InScGaN3 (space group Cm, No. 8) | MACE-MPA-0 (machine-learned potential) (remark: doubtful: the cell and its end members may not have kept one structure) | formation energy referenced to the Cm phases of InGa2N3 and InSc2N3 55.02 meV per atom